First-principles data

When the reaction SiH2Cl* + H* → SiH2* + HCl(g) (elimination from an adsorbed fragment; the group's Cl leaves with the other site's H) at two neighbouring atoms of a step's edge (Si-SiH2Cl and Si-H) on stepped Si(001)-(2×1) with nonrebonded SB steps, H-terminated except at the reaction site (4.73 nm² cell) is calculated with HSE06-D3(BJ)//r2SCAN+rVV10 with a CCSD(T) cluster correction (remark: not checked against measurements; a lower path may exist), the activation barrier is 3.27 eV.
When the reaction Si3H8 → SiH(SiH3)2* + H* (opening one of the surface's Si-O bonds) on dried amorphous SiO2 surface exposing strained Si sites (free OH density 1.4 nm⁻²) (1.45 nm² cell) is calculated with rev-vdW-DF2//r2SCAN+rVV10 (remark: r2SCAN+rVV10 missed its lab check on barriers; one patch of a glass that a learned potential made; the slab has a lower form), the activation barrier (from the adsorbed state) is 0.46 eV and the transition-state energy (relative to the separated reactants) is -0.07 eV.
We ran r2SCAN+rVV10 on the reaction SiHCl3(g) + H* → SiHCl2* + HCl(g) (exchange with a surface group; the two bonds swap partners) at a surface Ge atom next to Si on Si(001)-2x1:H (2.36 nm² cell) (remark: not checked against measurements) and found that its activation barrier (from the adsorbed state) is 1.77 eV, its transition-state energy (relative to the separated reactants) is 1.51 eV, its reverse barrier (from the adsorbed products) is 1.20 eV and its overall barrier (largest rise from any state to a later one, desorption included) is 1.77 eV.
When the etch step (*N)2(*NH)SiF + HF(g) + H2O(g) → (*N)(*NH)SiF2 + *NH + H2O(g) (HF breaking the Si-N back bond (to *N), with H2O as the proton's relay) on NH2/NH-terminated a-Si3N4 (4.3 NH2 nm⁻², 4.3 NH nm⁻²) (at the Si that starts bonded to F at 1.61, N at 1.70, N at 1.78 and N at 1.82 Å, whose 1.78 Å bond breaks, 1.16 nm² cell) is calculated with r2SCAN+rVV10 (remark: this method missed its lab check on barriers; a lower path may exist; its edge-sharing tetrahedra may be unusually reactive; one patch of a glass that a learned potential made; one site of one small amorphous model; the surface is metastable, as it has a lower form), the activation barrier (from the adsorbed state) is 1.47 eV, the transition-state energy (relative to the separated reactants) is 0.05 eV and the reverse barrier (from the adsorbed products) is 1.91 eV.